Computed values

ScGe2BiTe5 (P3m1), -3% biaxial strain in (0001), no Poisson relaxation | r2SCAN+rVV10 | harmonic average of the effective mass of holes over crystal directions 0.120 m0 | strain energy E_s 19.51 meV atom⁻¹ | mean biaxial stress (tension positive) -3.659 GPa
ScAl6BN8 (P3m1) | rev-vdW-DF2 | harmonic average of the effective mass of holes over crystal directions 1.011 m0
RhC6N6H3 (P-31m), (0001) plane strained biaxially by -1.2% | r2SCAN (remark: doubtful) | harmonic average of the effective mass of holes over crystal directions 2.816 m0
LaZrNO2 (Pmma) | PBEsol (remark: doubtful) | harmonic average of the effective mass of holes over crystal directions 0.599 m0
MnZnF4 (C2/c) | r2SCAN (remark: doubtful) | harmonic average of the effective mass of holes over crystal directions 4.063 m0
SrBa2Te3 (P-3m1) | PBEsol | harmonic average of the effective mass of holes over crystal directions 0.353 m0
Rb2SiH6 (Fm-3m), -3% biaxial strain in the (111) plane, other dimensions held | mTASK | harmonic average of the effective mass of holes over crystal directions 2.424 m0
CdMnS2 (Cm), (100) plane strained biaxially by -0.5% | PBEsol (remark: doubtful) | harmonic average of the effective mass of holes over crystal directions 0.850 m0
In4Al3Sb7 (R3m), R3m order with 29% unlike pairs | r2SCAN | harmonic average of the effective mass of holes over crystal directions 0.117 m0
monoclinic tungsten trioxide (P21/c), (010) plane strained biaxially by +1.5% | PBEsol (remark: doubtful) | harmonic average of the effective mass of holes over crystal directions 1.619 m0
RbCaH3 (Pm-3m), +2.4% biaxial strain in the (001) plane, other dimensions held | r2SCAN (remark: doubtful) | harmonic average of the effective mass of holes over crystal directions 1.908 m0
C12H4F4Cl2O2 (P-1) | LDA | harmonic average of the effective mass of holes over crystal directions 2.553 m0
Cd2Mg3S3Se2 (Imm2), (010) plane strained biaxially by -0.8% | BEEF-vdW | harmonic average of the effective mass of holes over crystal directions 0.527 m0
RbCaLuF6 (P-6) | WC | harmonic average of the effective mass of holes over crystal directions 7.620 m0
chalcopyrite copper aluminum diselenide (I-42d), [001] axis strained uniaxially by -0.5% | PBEsol | harmonic average of the effective mass of holes over crystal directions 0.319 m0 | strain energy E_s 0.091 meV atom⁻¹ | longitudinal stress in uniaxial tension (+) or compression (−) -0.246 GPa
LiAuH2S2 (Pm), at 3 GPa | r2SCAN | harmonic average of the effective mass of holes over crystal directions 0.336 m0
InPbI3 (Cmcm) | AM05 | harmonic average of the effective mass of holes over crystal directions 1.212 m0 | arithmetic mean of the Voigt and Reuss shear moduli 5.17 GPa | modulus of elasticity (Hill average) 14.32 GPa | ν (Hill average) 0.385 | longitudinal sound velocity v_l (polycrystalline) 2.174 km s⁻¹
Cd3Zn3S2Se4 (P3m1) | TASK | harmonic average of the effective mass of holes over crystal directions 0.474 m0
BeZnSi2As4 (P1) | r2SCAN | harmonic average of the effective mass of holes over crystal directions 0.244 m0 | energy difference ΔE with respect to the I-4 ordered configuration -0.945 meV atom⁻¹
CH4N2O (P-421m), at 3 GPa | rVV10 | harmonic average of the effective mass of holes over crystal directions 4.343 m0
ScTaN2O (Fmmm) | mBEEF | harmonic average of the effective mass of holes over crystal directions 0.387 m0
KLiZn3O4 (Cm), +1.5% biaxial strain in (001), no Poisson relaxation | PBEsol | harmonic average of the effective mass of holes over crystal directions 1.033 m0 | strain energy E_s 3.055 meV atom⁻¹ | mean biaxial stress (tension positive) 2.890 GPa
C26H18Se2 (P-1) | HSE06+D3(BJ) (remark: doubtful) | harmonic average of the effective mass of holes over crystal directions 3.829 m0
Ga3Se2S (P3m1), (0001) plane strained biaxially by -0.75% | r2SCAN+D3(BJ) | harmonic average of the effective mass of holes over crystal directions 0.383 m0 | strain energy E_s 1.210 meV atom⁻¹ | mean biaxial stress (tension positive) -1.019 GPa
CaZrPb2O6 (F-43m) | LDA (remark: doubtful) | harmonic average of the effective mass of holes over crystal directions 1.492 m0
alpha-quartz germanium dioxide (P3121), ε = -3% along [0001], all other strain components zero | PBEsol (remark: doubtful) | harmonic average of the effective mass of holes over crystal directions 3.660 m0
Sb3Cl14Br (I4/m), at the lattice parameters of P3Cl14Br | PBEsol (remark: doubtful) | harmonic average of the effective mass of holes over crystal directions 4.288 m0
LiSb3O4Br2 (Amm2) | PBEsol | harmonic average of the effective mass of holes over crystal directions 0.791 m0 | arithmetic mean of the Voigt and Reuss shear moduli 28.76 GPa | modulus of elasticity (Hill average) 72.89 GPa | ν (Hill average) 0.267 | longitudinal sound velocity v_l (polycrystalline) 3.960 km s⁻¹
Ba4YSbO8 (Cmmm) | r2SCAN | harmonic average of the effective mass of holes over crystal directions 3.146 m0
CAsF5N2OSe2 (P21/c) | rVV10 (remark: doubtful) | harmonic average of the effective mass of holes over crystal directions 5.056 m0
rhombohedral yttrium oxychloride | rev-vdW-DF2 | harmonic average of the effective mass of holes over crystal directions 2.015 m0 | arithmetic mean of the Voigt and Reuss shear moduli 20.99 GPa | modulus of elasticity (Hill average) 53.90 GPa | elastic stiffness constant C11 129.1 GPa | elastic stiffness constant C12 45.66 GPa
Pb2Mg2SSe3 (P4mm), (110) plane strained biaxially by +3% | SG4 | harmonic average of the effective mass of holes over crystal directions 0.255 m0 | strain energy E_s 16.11 meV atom⁻¹ | mean biaxial stress (tension positive) 3.186 GPa